Task: estimate the r2SCAN meta-GGA result for ScNbNi₄Al₂ [P4/mmm, No. 123] (remark: metallic, and in good metals electrons carry most of the heat).
Answer: B/G 2.60, speed of sound (longitudinal) 6.11 km s⁻¹, transverse elastic wave velocity vt 3.08 km s⁻¹, Debye velocity 3.46 km s⁻¹, Debye temperature 433 K and lower limit of lattice thermal conductivity 1.2 W/mK

Q: What does HSE06 hybrid DFT give for Y₂SiI₂ [P-3m1, No. 164]?
A: The computed VBM–CBM gap is 0.4 eV.

Q: What does r2SCAN meta-GGA give for KCoIrSe₃ [P2₁/m, No. 11]?
A: The formation energy is -0.6 eV per atom.

Q: What does r2SCAN meta-GGA give for Sr₆ScGa(BO₃)₆ [R-3, No. 148]?
A: The n(B 2p) per atom summed over filled states is 1.0, the occupied B 2p band center relative to the valence band maximum is -4.06 eV, the n(O 2p) per atom summed over filled states is 5.0 and the occupied O 2p band center relative to the valence band maximum is -2.34 eV.

Task: estimate the r2SCAN meta-GGA result for Sr₂Au₄InGe₃ [P-4m2, No. 115].
Answer: NN Au–Ge separation 2.52 angstrom, NN Au–In separation 2.75 angstrom and NN Sr–Ge separation 3.41 angstrom

Q: What does r2SCAN meta-GGA give for Mg2CuZn2 [Cmc21]?
A: The Vzz(Cu) is 3.35 ×10²¹ V/m², the electric field gradient asymmetry η at the copper nucleus is 0.45, the magnitude of the Cu quadrupole coupling constant is 17.8 MHz and the highest NQR transition frequency for Cu is 9.20 MHz.

Q: What does r2SCAN meta-GGA give for TiV₂Pd₈ [C2/m, No. 12]?
A: The volume is 15 Å³ per atom.

Q: What does r2SCAN meta-GGA give for Sc₄TaCo₅ [P4/mmm, No. 123]?
A: The orbital-resolved DOS at EF for Sc 3d (eV⁻¹ per Sc atom) is 0.31, the orbital-resolved DOS at EF for Ta 5d (eV⁻¹ per Ta atom) is 0.60 and the orbital-resolved DOS at EF for Co 3d (eV⁻¹ per Co atom) is 0.18.

Q: What does r²SCAN + spin-orbit coupling give for Cs2SrCaI6 [Fm-3m]?
A: The valence-band spin splitting is 0.00 meV, the coefficient α of the SOC-induced valence-band spin splitting is 0.00 eV Å, the magnitude of the conduction-band spin splitting is 0.00 meV and the spin-splitting coefficient α for conduction electrons is 0.00 eV Å.

Q: What does r²SCAN+rVV10 give for C₆HN₂OS₄ [Fdd2, No. 43]?
A: The NN C–H separation is 1.08 angstrom, the NN C–O separation is 1.25 angstrom, the NN C–N separation is 1.33 angstrom, the dNN(C–C) is 1.39 angstrom, the NN N–S separation is 1.61 angstrom and the NN C–S separation is 1.72 angstrom.

Q: What does r2SCAN meta-GGA give for Ag₄TeS [Imma, No. 74]?
A: The real part ε1 of the complex permittivity for 633 nm light is 5.8 and the imaginary part of the relative permittivity at 633 nm is 8.2.

Task: estimate the r2SCAN meta-GGA result for W₂RhB₂ [Immm, No. 71].
Answer: ⟨q_Bader⟩(W) 0.96 e, ⟨q_Bader⟩(Rh) -0.68 e and ⟨q_Bader⟩(B) -0.62 e

Q: What does r2SCAN meta-GGA give for CsBa₂Zn₂F₉ [R3m, No. 160]?
A: The hole effective mass in the ab plane is 5.6 m₀.

Q: What does r2SCAN meta-GGA give for Li₄SrIn₈ [I4/mmm, No. 139]?
A: The mean Bader atomic volume of lithium is 3.8 Å^3, the mean Bader atomic volume of strontium is 21.3 Å^3 and the mean Bader atomic volume of indium is 32.3 Å^3.

Task: estimate the r2SCAN meta-GGA result for TiWB3 [Cmcm].
Answer: real part ε1 of the complex permittivity for 633 nm light -0.30 and imaginary part of the relative permittivity at 633 nm 21

Task: estimate the r2SCAN meta-GGA result for LaMnSi₂ [Pnma, No. 62].
Answer: density of states at the Fermi energy 0.43 per eV per atom

Task: estimate the r²SCAN shifted to the HSE06 gap result for CaZnIrO5 [C2/c].
Answer: computed absorption onset relative to the band gap 0.15 eV, photon energy at which the direct absorption coefficient reaches 10 μm⁻¹ 1.80 eV, absorption coefficient at 589 nm from direct transitions 24 per μm and maximum theoretical PV efficiency for a 0.5-micrometer-thick absorber (direct absorption only) 27.2 %

Task: estimate the r2SCAN meta-GGA result for TlIO₂F₂ [Pca2₁, No. 29].
Answer: n(Tl 6s) per atom summed over filled states 1.9, occupied Tl 6s band center relative to the valence band maximum -1.95 eV, n(Tl 6p) per atom summed over filled states 0.4, occupied Tl 6p band center relative to the valence band maximum -2.90 eV, n(I 5p) per atom summed over filled states 2.2 and occupied I 5p band center relative to the valence band maximum -5.09 eV

Q: What does r2SCAN meta-GGA give for ThAl2 [P6/mmm]?
A: The Drude plasma energy ħΩ_p is 2.18 eV, the rms Fermi velocity ⟨v_F²⟩^(1/2) is 5.21 ×10⁵ m/s, the bulk resistivity × electron mean free path is 57.3 ×10⁻¹⁶ Ω m², the plasma frequency along the direction where it is lowest is 1.94 eV, the max. plasma freq. is 2.28 eV and the ρλ along the most favorable axis is 52.8 ×10⁻¹⁶ Ω m².

Task: estimate the r²SCAN+rVV10 result for Sr₂YSe₃ [P-3m1, No. 164].
Answer: ε2 at 0.5 eV excluding the intraband (Drude) term 0.01, ε2 at 0.75 eV excluding the intraband (Drude) term 0.49, ε2 at 1 eV excluding the intraband (Drude) term 18, ε2 at 1.25 eV excluding the intraband (Drude) term 5.5, ε2 at 1.5 eV excluding the intraband (Drude) term 2.4 and ε2 at 2 eV excluding the intraband (Drude) term 0.68

Task: estimate the r²SCAN+rVV10 result for Cs₂Sc₂TiS₆ [C2/m, No. 12].
Answer: mean Bader atomic volume of cesium 34.7 Å^3, mean Bader atomic volume of scandium 10.1 Å^3, mean Bader atomic volume of titanium 9.0 Å^3 and mean Bader atomic volume of sulfur 29.7 Å^3

Q: What does r2SCAN meta-GGA give for osmium-189 Mössbauer spectra of NaSr₂OsO₆ [P2₁/c, No. 14]?
A: The Os isomer shift relative to a ¹⁸⁹Ir source is -1.98 mm/s.

Q: What does r²SCAN+U give for PbVWO6 [C2]?
A: The Curie transition temperature is 9.6 K, the molecular-field ordering temperature is 15 K, the θCW is 15 K, the spin-wave bandwidth is 12 meV, the spin-wave stiffness constant D is 19 meV Å² and the exchange stiffness coefficient is 0.06 pJ/m.

Task: estimate the r2SCAN meta-GGA result for Sc₃HfZr₂ [Pmmn, No. 59].
Answer: elastic modulus c11 93.8 GPa, elastic modulus c12 62.1 GPa, elastic modulus c13 59.0 GPa, elastic modulus c22 130 GPa, elastic modulus c23 22.9 GPa and elastic modulus c33 116 GPa